First-principles data

| formula | symmetry | method | mixing energy relative to NaTaO₃ and NaNbO₃ in the R3c structure [meV atom⁻¹] |
|---|---|---|---|
| Na₂TaNbO₆ | R3 | SCAN | 1.204 |